Rh(100) + 3.5 N/nm² (adsorbed on the bare surface), surface area of 1.15 nm² per cell
functional: r2SCAN+rVV10
remark: its electronic state is in doubt; this method missed its lab check on level shifts
work function: 5.38 eV
change in work function from the unmodified surface: 0.17 eV

non-crystalline InGaZnO4, Ga atom (bonded to 4 O; to 5 O without the defect; 2.60 Å from the defect) at an O vacancy with one H 2.3 Å away (charge -1; as H on metal; the missing O was bonded to 1 In and 2 Ga; the metals nearest to the vacant site are Ga at 1.5 Å, Zn at 1.6 Å, Zn at 2.3 Å, Ga at 2.5 Å and Ga at 3.0 Å)
functional: r2SCAN meta-GGA
remark: such values missed their lab check; a learned potential made the glass; metals trap two of the electrons, and in HSE06 such forms are almost never as stable as charge +1
quadrupole coupling C_Q of ⁷¹Ga: 29.0 MHz
field-gradient asymmetry η: 0.36